DFT results

At the r2SCAN level, Al₃CuPd₂ (space group P-3m1) shows an average Pd Bader charge of -2.14 e, an average Cu Bader charge of -0.94 e and an average Al Bader charge of 1.74 e.

At the r2SCAN level, AlGaLa₂ (space group Amm2) shows an average La Bader charge of 1.21 e, an average Ga Bader charge of -1.83 e and an average Al Bader charge of -0.59 e.

At the r2SCAN level, Al₂Ni₂Mg (space group P4/mbm) shows an average Mg Bader charge of 1.54 e, an average Ni Bader charge of -2.26 e and an average Al Bader charge of 1.49 e.

According to r2SCAN, Al₂CrZr₆ (space group P-62m) has an average Zr Bader charge of 0.77 e, an average Cr Bader charge of -1.67 e and an average Al Bader charge of -1.48 e.

According to r2SCAN, Al₄Zn₃AuY₂ (space group P-4m2) has an average Y Bader charge of 1.65 e, an average Au Bader charge of -2.35 e, an average Zn Bader charge of -1.62 e and an average Al Bader charge of 0.98 e.

According to r2SCAN, Pt₆ZrY₅ (space group Immm) has an average Y Bader charge of 1.74 e, an average Zr Bader charge of 1.81 e and an average Pt Bader charge of -1.76 e.

At the r2SCAN level, Nb₃Ba₄O₁₀ (space group I4/mmm) shows an average Ba Bader charge of 1.54 e, an average Nb Bader charge of 2.46 e and an average O Bader charge of -1.36 e.

At the r2SCAN level, InNiS₂ (space group Cc) shows an average Ni Bader charge of 0.56 e, an average In Bader charge of 1.24 e and an average S Bader charge of -0.90 e.

According to r2SCAN, TiNiSi-type AlPdDy has an average Dy Bader charge of 1.51 e, an average Pd Bader charge of -2.46 e and an average Al Bader charge of 0.95 e.

According to r2SCAN, NpP₂BrO₈ (space group P-1) has an average Np Bader charge of 2.92 e, an average P Bader charge of 3.88 e, an average Br Bader charge of 0.39 e and an average O Bader charge of -1.38 e.

At the r2SCAN level, Pd₁₂La (space group I4/mmm) shows an average La Bader charge of 1.74 e and an average Pd Bader charge of -0.14 e.

According to r2SCAN, Ba6Pt2S (space group R-3) has an average Ba Bader charge of 0.90 e, an average Pt Bader charge of -1.87 e and an average S Bader charge of -1.54 e.